Simulation summary

[SevenNet-0 (machine-learned potential)] AgInSnO4 (#82): shear modulus (Hill average) = 9.59 GPa, Young's modulus (Hill average) = 26.97 GPa, elastic constant C11 = 62.19 GPa, elastic constant C12 = 46.29 GPa, elastic constant C13 = 45.03 GPa, elastic constant C33 = 46.54 GPa
[PBEsol] δ′-niobium mononitride, -0.8% axial strain in the [0001] direction: lowest optical phonon at the zone centre (negative if imaginary) = 177.5 cm⁻¹, resistivity from phonons at 300 K (in the basal plane) = 15.02 μΩ cm, resistivity from phonons at 300 K (along c) = 12.07 μΩ cm, electron-phonon coupling constant λ = 0.190, electrons' mean free path at 300 K = 15.50 nm; vs expt.: unstrained NbN (cubic, Fm-3m): resistivity = 58 μΩ cm; unstrained NbN (phase not stated): electron–phonon coupling constant = 0.95 (femtosecond pump-probe reflectivity); unstrained NbN (δ, cubic, B1 (rock-salt), Fm-3m): resistivity = 60 μΩ cm
[PET-OMat-S (machine-learned potential)] Na2GeBr3Cl (#38): volume = 30 Å³ per atom
[r2SCAN] CdHg2Zn2Te5 (#160) (remark: without LO-TO splitting): highest zone-center phonon = 182 cm⁻¹
[rVV10] BSH (#11): formation energy = -0.3 eV per atom
[r2SCAN] Rb2TaSCl5 (#107) (remark: without LO-TO splitting): highest zone-center phonon = 474 cm⁻¹
[PBEsol] Ba2IrZnO6 (Fm-3m), +1% biaxial strain in the (001) plane (remark: not the ground state; without LO-TO splitting): highest zone-center phonon = 724 cm⁻¹
[SevenNet-l3i5 (machine-learned potential)] NbIrNiZn (#119): shear modulus (Hill average) = 37.20 GPa, Young's modulus (Hill average) = 105.0 GPa, elastic constant C11 = 218.8 GPa, elastic constant C12 = 162.8 GPa, elastic constant C13 = 200.9 GPa, elastic constant C33 = 270.6 GPa
[r²SCAN+D4] BaCdO2 (#62), at the lattice parameters of SrCdO2: static dielectric constant = 13
[PBEsol] Ga2Al2BN5 (#160): lowest optical phonon at the zone centre (negative if imaginary) = 104.2 cm⁻¹
[HSE06] Mg3Ga2O6 (#160): calculated band gap = 4.2 eV
[HSE06] LiSr2AgO4 (#123): volume = 14 Å³ per atom